DFT results

MeSH adsorbed on Mo(110), with half a layer of O in threefold hollows (2×1), non-dissociative adsorption, θ = 0.89 nm⁻² by vdW-DF2 (remark: at best metastable, as a reacted form is lower in r2SCAN+rVV10) → shortest bond from adsorbate S to surface Mo 2.75 Å